DFT-r2SCAN run on Ba3TiSn2O9 (P-3m1, #164), for T = 300 K finished: lattice thermal conductivity = 6.8 W/(m K), isotopically pure lattice thermal conductivity = 6.8 W/(m K), lattice thermal conductivity in 100 nm grains = 4.4 W/(m K), lattice thermal diffusivity = 2.7 mm²/s, isochoric heat capacity = 2.50 MJ/(m³ K), heat capacity weighted anharmonic linewidth percent of frequency = 2.3
DFT-r2SCAN run on Mg3Ta2O8 (Cmce, #64), for T = 300 K finished: lattice thermal conductivity = 8.4 W/(m K), isotopically pure lattice thermal conductivity = 8.4 W/(m K), lattice thermal conductivity in 100 nm grains = 4.7 W/(m K), lattice thermal diffusivity = 3.3 mm²/s, isochoric heat capacity = 2.55 MJ/(m³ K), heat capacity weighted anharmonic linewidth percent of frequency = 1.9
DFT-r2SCAN run on Ba2Cu(AsO4)2 (C2/m), at 300 K finished: lattice thermal conductivity (a) = 2.2 W/(m K), lattice thermal conductivity (b) = 2.7 W/(m K), lattice thermal conductivity (c) = 2.1 W/(m K)
DFT-r2SCAN run on Bi2TeO6 (P2_1/c, #14), for T = 300 K finished: lattice thermal conductivity (a) = 4.9 W/(m K), lattice thermal conductivity (b) = 1.7 W/(m K), lattice thermal conductivity (c) = 2.6 W/(m K)